Simulation summary

We ran r²SCAN on substitutional Ti on the Al sublattice at an anti-phase boundary on (110) in NiAl (nickel monoaluminide) in Pm3̄m, No. 221 (shift vector 1/2[11̄1], laterally offset from the ideal fault structure) (remark: not checked against measurements) and found that its E_seg at the site nearest the fault plane, negative for binding is -0.112 eV. When one As atom replacing one C atom at the (5,3)-type triple Shockley SF on (0001) in SiC (silicon carbide) in P6₃mc, No. 186 (4H polytype, Zhdanov symbol read towards the Si-terminated face, charge state q = +1) is calculated with r²SCAN (VASP) (remark: not checked against measurements; uncertain by about 0.01 eV from the potential step across the fault), the energy change on moving the guest from a bulk cubic site on its lower-energy side of the polar fault to the site nearest the fault plane (negative if bound) is 0.235 eV and the energy change on moving the guest from a bulk cubic site on its lower-energy side of the polar fault to the lowest-energy site near the fault (negative if bound) is 0.109 eV.